Q: What does r²SCAN give for Co2La2O5 (C2/c)?
A: The largest spin moment on one atom is 2.490 μB.

Task: estimate the rVV10 result for a sheet of NiC4N2H8O4 (C2/m) (1 layer).
Answer: largest spin moment on one atom 1.583 μB

Q: What does r²SCAN give for neutral V_Mn in Ba2IrMnO6 (Fm-3m) (40-atom supercell)?
A: The largest spin moment on one atom is 3.295 μB.

Task: estimate the r²SCAN result for Cr2CoGaO6 (R3) (remark: doubtful: the cell isn't fully relaxed).
Answer: largest spin moment on one atom 2.913 μB